Calculated properties

Q: What does r2SCAN ΔSCF on r2SCAN+rVV10 geometries give for a Hf atom (bonded to H and 4 Br) of intact adsorbed HfBr4 on (2×1)-reconstructed Si0.5Ge0.5(100) with each dimer atom capped by a single H (coverage 0.82 per nm²) (remark: its lab check passed, but had no case like this; one random arrangement of the alloy; its calibration, in a metal, may not carry over; less sure, as electrons probably drifted into a level that the hole pulls down; less sure for a transition metal in a compound)?
A: The E_B(Hf 4f7/2) (adsorbate-free surface E_vac = 0, calibrated to one experimental line) is 22.12 eV.